Task: estimate the r²SCAN result for monoclinic sodium triniobate [P21/c].
Answer: density 4.87 g/cm³, energy above competing phases -14 meV/atom and cohesive energy 6.44 eV/atom

Task: estimate the r²SCAN result for 8H-Ba2CrO6Ta.
Answer: density 7.45 g/cm³, energy above competing phases -71 meV/atom and cohesive energy 6.38 eV/atom

Task: estimate the r2SCAN+rVV10 result for orthorhombic BaMg2S3 [Cmcm].
Answer: density 3.43 g/cm³, energy above competing phases 72 meV/atom and cohesive energy 4.39 eV/atom

Q: What does r²SCAN give for 6H-barium ruthenate [P63/mmc]?
A: The density is 7.07 g/cm³, the energy above competing phases is -27 meV/atom, the cohesive energy is 5.42 eV/atom and the states at Fermi level is 0.24 per eV per atom.

Q: What does r²SCAN give for Ag2MgGeTe4 [I-4]?
A: The density is 5.35 g/cm³, the energy above competing phases is 4 meV/atom and the cohesive energy is 2.88 eV/atom.

Task: estimate the r²SCAN result for tetragonal Ba2OTe [P4/nmm].
Answer: density 5.37 g/cm³, energy above competing phases -46 meV/atom and cohesive energy 4.78 eV/atom

Task: estimate the r²SCAN result for monoclinic Ba2Ni5Si4 [C2/m].
Answer: density 5.63 g/cm³, energy above competing phases 8 meV/atom, cohesive energy 4.72 eV/atom and states at Fermi level 0.48 per eV per atom

Q: What does r2SCAN+U give for perovskite MnO3V?
A: The density is 5.11 g/cm³ and the energy above competing phases is 57 meV/atom.

Q: What does r²SCAN give for BaTa2O6 [P-31m]?
A: The density is 7.02 g/cm³, the energy above competing phases is 17 meV/atom and the cohesive energy is 7.15 eV/atom.
Experiment gives BaTa2O6 (hexagonal, P6/mmm) a density of 7.65 g/cm³ (experimental density).

Task: estimate the r2SCAN+rVV10 result for tetragonal AgAsIn2Te2 [I-4m2].
Answer: density 5.85 g/cm³, energy above competing phases 12 meV/atom and cohesive energy 3.08 eV/atom

Task: estimate the r2SCAN+U result for orthorhombic CsF6MnV [Imma].
Answer: density 3.91 g/cm³ and energy above competing phases -16 meV/atom

Task: estimate the r²SCAN result for tetragonal As2Ca2Mg2O [I4/mmm].
Answer: density 3.69 g/cm³, energy above competing phases 12 meV/atom and cohesive energy 4.06 eV/atom

Task: estimate the r²SCAN result for Sc4Ru7Ge6 [Im-3m].
Answer: density 8.24 g/cm³, energy above competing phases 11 meV/atom, cohesive energy 5.55 eV/atom and states at Fermi level 0.67 per eV per atom

Q: What does r²SCAN give for tetragonal Ca2Na2O10Ta3 [I4/mmm]?
A: The density is 6.21 g/cm³, the energy above competing phases is 73 meV/atom, the cohesive energy is 6.42 eV/atom and the states at Fermi level is 0.09 per eV per atom.

Task: estimate the r2SCAN+rVV10 result for hexagonal cadmium selenide.
Answer: density 5.59 g/cm³, energy above competing phases -379 meV/atom and cohesive energy 2.73 eV/atom
Experiment gives CdSe (P63mc) a density of 5.655 g/cm³ (hexagonal, single crystal, 298 K) and a cohesive energy of 2.46 eV per atom (Born-Haber cycle).

Task: estimate the r2SCAN+rVV10 result for orthorhombic Rh4Sc5Si6 [Immm].
Answer: density 5.49 g/cm³, energy above competing phases 10 meV/atom, cohesive energy 5.96 eV/atom and states at Fermi level 0.44 per eV per atom